First-principles data

Compound & Space group & Case & Method & Remark & Result \\
\hline
hydroxylated monoclinic HfO2(-111), with 2.3 terminal OH and 2.3 bridging OH per nm², after 4.6 exchanges per nm² of OH for Cl & - & one impact of a neutral 25 eV Ar atom, incident along the normal, on a line that passes 0.71 Å from Cl 1.5 Å above the top and 0.86 Å from Hf 0.8 Å below the top, slab at 0 K, depths below the host's highest atom, negative above it & r²SCAN molecular dynamics & one trajectory, not a mean & kinetic energy of the projectile at t = 1.2 fs 25.01 eV; kinetic energy of the projectile at t = 7.1 fs 24.91 eV; kinetic energy of the projectile at t = 13 fs 23.93 eV; kinetic energy of the projectile at t = 19 fs 18.77 eV; kinetic energy of the projectile at t = 24.2 fs 10.71 eV; kinetic energy of the projectile at t = 27.2 fs 7.59 eV \\
zincblende InP & F-43m & yttrium at the indium position, net charge 0 e & r²SCAN & - & average Bader charge of 4 P atoms 2.7 Å from the defect center -1.07 e; average Bader charge of 11 In atoms 4.2 Å from the defect center 0.82 e; average Bader charge of 4 P atoms 4.9 Å from the defect center -0.82 e \\
substitutional As on the Ga site near the interface of HfO$_{2}$ on GaAs(110) & - & site 1.1 Å inside GaAs from interface 2, where the lower (110) face of GaAs meets HfO$_{2}$, with 3 As and 1 O nearest neighbours & HSE & one site in one model; a metastable level; includes a wider rearrangement of the stack; not converged with the cell's size; this method missed its lab check & Fermi level position above the GaAs VBM where the stable charge state changes between 0 and -1 1.18 eV; thermodynamic transition level (0/-1), energy below the conduction band edge of GaAs 0.07 eV; (0/-1) charge transition level above the VBM of amorphous HfO$_{2}$ 4.29 eV; CTL (0/-1) depth below the a-HfO$_{2}$ CBM 1.26 eV \\
tetragonal BaTiO$_{3}$(001) thin film (space group P4mm) with platinum (001) top and bottom electrodes shorted together & - & 17-cation-plane film, BaO-ended, fcc Pt epitaxially strained to the film, abrupt interfaces, one polar domain, outermost cation layer at the top interface 100 % Pb, negative bound charge at the top interface & TASK on r²SCAN+rVV10 geometries & not checked against measurements & change in the top electron barrier on going from the stoichiometric to the off-stoichiometric interface 0.27 eV \\
bixbyite In$_{2}$O$_{3}$ & - & zirconium at the indium position complexed with gallium at the indium position, charge state +1, on the In site with 6 O neighbors at 2.18 Å and the In site with 6 O neighbors at 2.13–2.23 Å & r²SCAN & - & O Bader charge (one atom, 3.6 Å from the defect center) -1.28 e; average Bader charge of 2 O atoms 3.7 Å from the defect center -1.30 e; In Bader charge (one atom, 3.8 Å from the defect center) 1.93 e; O Bader charge (one atom, 3.8 Å from the defect center) -1.29 e; O Bader charge (one atom, 3.9 Å from the defect center) -1.32 e; In Bader charge (one atom, 3.9 Å from the defect center) 1.95 e \\
amorphous gallium zinc oxide with an atomic Ga:Zn ratio of 1:2 & - & O atom (bonded to 2 Ga and 2 Zn; 3.12 Å from the defect) at an O vacancy with one H 2.6 Å away (charge -1; as H on metal; the missing O was bonded to 4 Zn; the metals nearest to the vacant site are Zn at 1.5 Å, Zn at 1.6 Å, Zn at 1.8 Å, Zn at 2.1 Å and Zn at 3.5 Å) & r²SCAN & such values missed their lab check; a learned potential made the glass; metals trap two of the electrons, and in HSE06 such forms are almost never as stable as charge +1 & ¹⁷O C_Q 2.22 MHz; quadrupolar asymmetry 0.23 \\
amorphous indium zinc oxide with an atomic In:Zn ratio of 1:5 & - & Zn atom (bonded to 4 O; 3.38 Å from the defect) at interstitial H (charge -1; as a hydroxyl; nearest metals Zn at 2.0 Å, Zn at 2.3 Å, Zn at 2.5 Å, Zn at 2.5 Å and Zn at 2.8 Å) & HSE06 on r²SCAN geometries & such values missed their lab check; a learned potential made the glass; it may ionize in a larger cell; metals trap two of the electrons, and in HSE06 such forms are almost never as stable as charge +1 & C_Q (e²qQ/h) of ⁶⁷Zn 24.7 MHz \\
amorphous In-Ga-Zn oxide (In:Ga:Zn = 10:1:1) & - & O atom (of those within 4 Å) whose 1s level changes most at interstitial H (charge -1) & LAK ΔSCF on r²SCAN geometries & not checked against measurements; a learned potential made the glass; without the cell's charged background, about 0.2 eV higher per unit of positive charge; some sites aren't minima in HSE06; some sites include a lasting rearrangement of the glass; most sites probably have a lower form & average O 1s chemical shift from the mean oxygen binding energy in the defect-free film (28 sites) -0.13 eV; O 1s BE shift vs. the defect-free film's O mean (lowest of 28 sites) -0.87 eV; highest of 28 site-resolved oxygen 1s binding-energy shifts, with the oxygen mean in the defect-free film taken as zero 0.78 eV; O 1s BE shift vs. the defect-free film's O mean (average of the 10 sites with 3 In as bonded neighbors) -0.52 eV; chemical shift of the O 1s binding energy with respect to its average in the defect-free film, averaged over the 6 O atoms bound to 3 In and 1 Ga 0.23 eV; O 1s BE shift vs. the defect-free film's O mean (average of the 4 sites with 4 In as bonded neighbors) 0.19 eV \\
reaction Si$_{2}$H$_{6}$* → 2 SiH$_{3}$* on Si-terminated NbSi$_{2}$(10-12) precovered with 7.8 CH$_{3}$O per nm² & - & 1.53 nm² of surface per periodic cell & harmonic transition-state theory on RPBE//rev-vdW-DF2 & the surface itself rearranges; the layer rearranges into a higher form than its reference, and a lower one may exist; the barrier may be too low, as DFT didn't follow the whole path & common logarithm of the rate constant of the back reaction in s⁻¹ per site, at 300 °C and unit coverages -5.6 \\
a-In–Ga–Zn–O with cation ratio In:Ga:Zn = 1:2:1 & - & Ga atom (bonded to 5 O; 3.97 Å from the defect) at interstitial H (charge -1; as H on metal; nearest metals Zn at 1.6 Å, Zn at 1.8 Å, Zn at 2.9 Å, In at 3.3 Å and Ga at 3.5 Å) & r²SCAN & not checked against measurements; a learned potential made the glass; usually not the lowest form at this charge; includes a lasting rearrangement of the glass; without the cell's charged background, about 0.2 eV higher per unit of positive charge; with the core hole its sign may differ & initial-state ΔBE(Ga 1s) vs. the Ga mean in the defect-free film -0.15 eV; initial-state chemical shift of the Ga 1s XPS binding energy from the same atom's defect-free value -0.21 eV \\
gaseous InCl(OH)2 & - & name: chlorodihydroxoindium & binary-encounter-Bethe (BEB) theory on G0W0 levels//ωB97X-D3(BJ) & not checked against measurements & 100 eV total electron ionisation (EI) cross-section 11.2 Å²; 200 eV total electron ionisation (EI) cross-section 9.45 Å²; 500 eV total electron ionisation (EI) cross-section 5.88 Å²; 1000 eV total electron ionisation (EI) cross-section 3.66 Å² \\
4H-SiC & P6$_{3}$mc & iridium at the carbon position, 4H structure, iridium off-center at the quasicubic carbon site, in the -1 charge state & r²SCAN + T-matrix & not checked against measurements; the defect's scattering is probably a little low; a charged defect's resonance can depend on the cell's size & lowest resonance frequency of phonon scattering from scattering phase shifts, sharp and broad resonances alike 3.4 THz \\
Rh & Fm-3m & interstitial C paired with Cu substituting for Rh, 108-atom host supercell & RPBE on rescaled r²SCAN geometries & not checked against measurements & E$_{bind}$ for the most energetically favourable geometry found (positive if bound) 0.141 eV \\
solid Os(C17H29)(CO)2H (C17H29 has SMILES CC(C)c1c[c-](C(C)C)c(C(C)C)c1C(C)C) & - & molecular lattice, sp. gr. C2/c, primitive-cell Z = 4, hypothetical packing borrowed from the Ru congener, ordered version of a disordered structure & rev-vdW-DF2 & this method missed its lab check on differences between like compounds; probably too high, as the crystal has no thermal expansion or disorder & entropy of sublimation at 298 K and 1 bar 239 J/(mol K) \\
RuF₅ on O-precovered Ru(0001) (9.8 O/nm²) & - & 1.02 nm² cell & r²SCAN+rVV10//rev-vdW-DF2 & the same calculation in rev-vdW-DF2 missed its lab check on clean surfaces & adsorption energy E$_{ads}$ (negative = bound) -2.61 eV \\
NbB$_{2}$ & P6/mmm & Cl at a vacancy trap on the B sublattice, Cl adjacent to 1 B & r²SCAN & the real crystal is probably full of vacancies, unlike this ideal one & smallest ħω of the three localized Cl modes in a rigid host lattice 27 meV; Cl LVM energy (middle of 3 modes, fixed host) 29 meV; energy of the highest of the three local vibrational modes of Cl in a frozen host lattice 53 meV \\
diamond cubic Si & Fd-3m & substitutional sulfur atom complexed with a substitutional platinum atom, N↑ − N↓ equivalent to 1 μB at q = -1 and 0 μB at q = -2, higher-lying local minimum at q = -1 & HISS & it has rearranged away from the named sites; one charge is never the lowest (negative U); such values missed their lab check & vertical emission energy for recombination of a conduction band electron with the defect in charge state -1 0.49 eV; vertical absorption energy for exciting an electron from the defect at charge -2 to the conduction band 1.09 eV; vertical emission energy for radiative hole capture at charge state -2 0.33 eV; vertical optical ionization energy, hole to the valence band, initial charge state -1 0.93 eV \\
amorphous In-Ga-Zn oxide (In:Ga:Zn = 2:1:3) & - & O atom (bonded to 3 In and 1 Zn; 1.74 Å from the defect) at an O vacancy holding two H (charge +2; as one H on metal and a hydroxyl; the missing O was bonded to 2 In and 2 Zn; nearest metals In at 2.1 Å, In at 2.2 Å, Zn at 2.6 Å, Zn at 3.1 Å and Zn at 3.2 Å) & r²SCAN & such values missed their lab check; a learned potential made the glass & ¹⁷O C_Q -1.35 MHz; quadrupolar asymmetry 0.23 \\
TiAl & P4/mmm & free-standing 1.39 nm thick (111) film, indices of the four-atom cell, 6 atomic layers & r²SCAN & a lower magnetic state may have been missed; magnetic here, unlike the bulk, perhaps spuriously & max. site magnetic moment 1.12 μB; lowest signed atom-resolved magnetic moment (positive along the largest moment) -0.22 μB; sum of local magnetic moments per 12-atom cell 2.36 μB \\
C vacancy with added H near the interface of nitrided SiO2 on the polar faces of 4H-SiC & - & 3.8 Å into the 4H-SiC from interface 1 (4H-SiC Si face (0001), SiO$_{2}$ nitrided) & r²SCAN & one site in one model; the passivant doesn't stay bonded at the defect; the defect moves or rebonds away from this site; not checked against measurements & E$_{b}$ (positive = bound) vs. H_i at 4.9 Å depth in 4H-SiC, E$_{F}$ = E$_{CBM}$ of 4H-SiC 0.89 eV \\
the reaction N2* → 2 N* on Ir(211) precovered with 9.1 NH per nm² & - & 1.09 nm² cell & r²SCAN+rVV10//rev-vdW-DF2 & the same calculation in rev-vdW-DF2 missed its lab check on clean surfaces' barriers; the barrier may be too high, as the path starts above the reactants' lowest state & reverse activation barrier from the separately adsorbed products 0.96 eV; apparent activation barrier, referenced to the gas-phase reactant 2.06 eV; ΔE$_{a}$,app (covered − clean), with gas-phase reference states 1.70 eV \\
an extra W atom in amorphous HfO2 & - & charge 0, mean over cells' lowest sites & r²SCAN & a learned potential made the glass & electrons lost by W according to Bader charge analysis 0.89 e; total magnetisation 0.5 μB \\
Ni substituting for Al at the Σ3 (112)[1-10] symmetric tilt grain boundary in L1_2 Al$_{3}$Sc & - & areal solute density 1/1.64 nm⁻² & r²SCAN & not checked against measurements & E$_{seg}$,min (from a substitutional site in bulk Al$_{3}$Sc, negative if bound) -0.21 eV \\
Ta4N5 & I4/m & Ge on N's site, the lowest of the inequivalent sites & r²SCAN & not checked against measurements & Ge impurity formation energy, referenced to bulk Ge and N$_{2}$ 5.67 eV \\